Crystal	Space group	Case	Method	Remark	Result	measured
Ba4Bi2Cd2O10(O2)	Cm, #8	(1 0 0) facet	DFT (r2SCAN)	may be polar	surface energy per unit area 0.85 J/m2	-
CuAgAsP3	P-1, #2	-	r²SCAN+rVV10	-	calculated density 5.22 g/cm³; atomization energy per atom 3.55 eV atom⁻¹	-
PaTe3	P21/m	-	vdW-DF3-opt2	-	calculated density 8.09 g/cm³; energy relative to competing phases -42 meV per atom; electronic density of states at the Fermi level N(EF) 0.85 per eV per atom	-
Li2AgAu	Fm-3m, #225	-	DFT (PBEsol)	-	V/N 14.6 Å3/atom	-
Sc4C3	I-43d, #220	-	TASK	-	calculated direct–fundamental bandgap difference (TASK) 0.00 eV	-
ScTi2Ge2N6	R-3m, #166	-	DFT (PBEsol)	-	bulk modulus 103 GPa	-
BiCuTeSe	R3m, #160	-	DFT (r2SCAN)	-	E_form -0.23 eV atom⁻¹	-
Cs2LiVO4	Cmc2_1, #36	-	a fit to the RPA's screening (on r²SCAN's bands)	-	range-separation parameter μ 1.31 Å⁻¹	-
Y4C2Se	R-3m	-	DFT (r2SCAN)	-	root-mean-square Fermi speed ⟨v_F²⟩^(1/2) 3.57 10⁵ m/s; intraband plasma frequency for a-axis polarisation 2.91 eV; unscreened plasma frequency along b 2.91 eV; ħω_p,c 0.82 eV; mean in-plane plasma energy ħω_p from r²SCAN 2.91 eV	-
monoclinic sodium nickel oxide	-	-	r²SCAN+U	-	calculated density 4.80 g/cm³	density = 4.72 g/cm³ (monoclinic low-temperature form)
AlSbSe3	Cmc2_1, #36	-	hybrid DFT (HSE06)	-	calculated smallest direct band-gap energy Eg,dir 2.06 eV	-
CdZn(CN2)2	I2_12_12_1, #24	-	hybrid DFT (HSE06)	-	net magnetization 0.00 μ_B/atom	-
In3Se4	R-3m, #166	-	isotropic Eliashberg theory in r²SCAN	-	superconducting critical temperature Tc from the isotropic Eliashberg equations 1.9 K	-
Rb2ZrAs2	P4_2/mcm, #132	-	r²SCAN+rVV10	-	calculated E_gap 0.87 eV	-
In3S4	C2/m, #12	-	isotropic Eliashberg theory in r²SCAN	-	superconducting critical temperature Tc from the isotropic Eliashberg equations 3.0 K	-
Li2MgAg(1 1 0)	Fm-3m, #225	-	DFT (r2SCAN)	-	E_vac − EF 3.42 eV	-